Calculated properties

r2SCAN meta-GGA run on HfTiSi (hafnium titanium silicide) (Pnma), (0 1 0) face, 9.1 Å thick finished: vacuum work function = 3.74 eV
BEEF-vdW run on Hf2N (hafnium nitride) (Pnnm), (0 0 1) face, 8.0 Å thick finished: vacuum work function = 3.54 eV
r²SCAN+rVV10 run on MgCuP (magnesium copper phosphide) (P63mc), (10-10) face, 3.4 Å thick (remark: doubtful) finished: vacuum work function = 4.07 eV
DFT (PBEsol) run on CuGa2AsTe2, (100) film, about 10 Å thick (on the ordered crystal's own axes), with Bi for the outermost As finished: vacuum work function = 3.98 eV
DFT (PBEsol) run on intermetallic Rh3Sn (Pm-3m), (1 1 1) face, 6.8 Å thick finished: vacuum work function = 4.72 eV
DFT (PBEsol) run on Sc3Se2S2 (C2/m), (001) surface, 6.4 Å film finished: vacuum work function = 4.39 eV
WC run on CaInAs (P4/nmm), (100) surface, 12.5 Å film (remark: doubtful) finished: vacuum work function = 3.74 eV
DFT (PBEsol) run on Ta2CN (P3m1), (11-20) surface, 8.1 Å film finished: vacuum work function = 4.17 eV
r2SCAN meta-GGA run on CaInN (calcium indium nitride), (100) slab, thickness t ≈ 11 Å (ordered-cell indices), Hg substitution at the outermost In sites finished: vacuum work function = 3.56 eV
DFT-LDA run on W5Ag3 (Immm), (100) surface, 8.3 Å film finished: vacuum work function = 4.50 eV
HSE06 hybrid DFT run on CaFeIrP2 (calcium iron iridium phosphide) (I-4m2), (1 0 0) face, 5.8 Å thick (remark: doubtful: the cells may differ in a second way, such as a distortion that only some of them made, so their differences needn't come from the stated change) finished: vacuum work function = 4.13 eV
optB86b-vdW run on Mn2TiS4 (manganese titanium sulfide) (C2/m), (1 1 0) face, 9.4 Å thick finished: vacuum work function = 5.17 eV